Computed values

When the (1 1 1) surface of fcc Ti (film thickness 9.5 Å) is calculated with DFT-LDA, the density of states within about 0.2 eV of the Fermi energy is 2.010 states/eV per atom.
When a sheet of H4CdZnO4 (P2/m) (1 layer) is calculated with MACE-MPA-0+D3(BJ) (machine-learned potential), the formation energy per atom is -1.2 eV/atom.